Simulation summary

Compound; Symmetry; Functional; Small-sphere absorption in water over the 400–700 nm range [μm²/μm³]; Small-sphere absorption in water over the 700–1350 nm range [μm²/μm³]
HfTa5C4; C2/m; r2SCAN; 13; 4.7